r2SCAN-D4/SMD//B3LYP-D4 predicts that the H₃O⁺-promoted hydrolysis of the Si–N bond of the Si3N4 model cluster SiH(OH)₂-NHSiH₃ in water (3 added explicit waters, c(etchant) = 1 mol/L, along the associative path) (remark: this method missed its lab check; the vibrations don't confirm a saddle; ωB97M-V's Si-N barriers are far below those from measured etch rates) has a Gibbs free energy of activation ΔG‡ at 25 °C for the greatest climb from the reactants or any previously reached minimum of 39.4 kJ/mol and a log10 k (Eyring, per bond, k in s⁻¹, 25 °C, 1 M etchant) of 5.9.
PBE0-D3(BJ)/SMD//B3LYP-D4 predicts that the aqueous cleavage of the Ge-Ge bond of GeH2(GeH3)-GeH3 (a cluster model of germanium) by NH2O⁻ (3 further explicit waters, etchant at 1 mol/L, direct path with no adduct) (remark: this method missed its lab check; ωB97M-V's barriers for Ge and SiGe are far above those from measured etch rates) has a Gibbs free energy of activation ΔG‡ at 25 °C for the greatest climb from the reactants or any previously reached minimum of 122.0 kJ/mol and a log10 k (Eyring, per bond, k in s⁻¹, 25 °C, 1 M etchant) of -8.6.
PBE0-D3(BJ)/SMD//B3LYP-D4 predicts that the aqueous cleavage of the Si-O bond of Si(CH3)(OH)2-OSi(OH)3 (a cluster model of a low-k organosilicate) by HF2⁻ (3 further explicit waters, etchant at 1 mol/L, associative path) (remark: this method missed its lab check) has a Gibbs free energy of activation ΔG‡ at 25 °C for the greatest climb from the reactants or any previously reached minimum of 54.7 kJ/mol and a log10 k (Eyring, per bond, k in s⁻¹, 25 °C, 1 M etchant) of 3.2.
ωB97M-V/SMD//B3LYP-D4 gives Ge(OH)₃–SiH₃ + H2O (aqueous Ge–Si cleavage, SiGe cluster model) (associative route in pure H₂O, 3 explicit waters in addition to the reactants) (remark: this method missed its lab check; ωB97M-V's barriers for Ge and SiGe are far above those from measured etch rates) a Gibbs free energy of activation ΔG‡ at 25 °C for the greatest climb from the reactants or any previously reached minimum of 171.9 kJ/mol and a lg(k/s⁻¹) per bond from Eyring theory in pure H2O at 25 °C of -17.3.
ωB97M-V/C-PCM//B3LYP-D4 predicts that the aqueous cleavage of the Si-F bond of Si(SiH3)3-F (a cluster model of silicon after a halogen's etch) by acid hydrolysis with H3O⁺ (1 further explicit water, etchant at 1 mol/L, direct path with no adduct) (remark: this method missed its lab check; rough, as its top isn't a saddle; with so few waters the separated reactants lie too high, so the etchant seems too reactive) has a Gibbs free energy of activation ΔG‡ at 25 °C for the greatest climb from the reactants or any previously reached minimum of 101.6 kJ/mol and a log10 k (Eyring, per bond, k in s⁻¹, 25 °C, 1 M etchant) of -5.0.
ωB97M-V/C-PCM//B3LYP-D4 predicts that the attack by the O atom of aqueous NH₂OH on SiO₂ (modeled by the Si(OSiH₃)₂(OH)-OSiH₃ cluster) with rupture of the Si–O bond (3 additional explicit waters, etchant concentration 1 mol/L, associative mechanism, alternative to the lowest-energy path located) (remark: this method missed its lab check) has a Gibbs free energy of activation ΔG‡ at 25 °C for the greatest climb from the reactants or any previously reached minimum of 96.1 kJ/mol.
r2SCAN-D4/SMD//B3LYP-D4 gives the aqueous hydrolysis of the silicon model compound SiH₂(OH)-SiH₃ at the Si-Si bond (associative reaction in pure water with 3 more waters included explicitly, alternative to the lowest route found) (remark: this method missed its lab check) a Gibbs free energy of activation ΔG‡ at 25 °C for the greatest climb from the reactants or any previously reached minimum of 101.9 kJ/mol.
ωB97M-V/C-PCM//B3LYP-D4 predicts that the H₂O₂-induced oxidation in water of the Si–Sn linkage in a Si(OH)₃–SnH₃ cluster representing SiGeSn (3 extra explicit H2O, [etchant] = 1 M, multistep oxidation pathway) (remark: this method missed its lab check) has a Gibbs free energy of activation ΔG‡ at 25 °C for the greatest climb from the reactants or any previously reached minimum of 78.7 kJ/mol and a log10 k (Eyring, per bond, k in s⁻¹, 25 °C, 1 M etchant) of -1.0.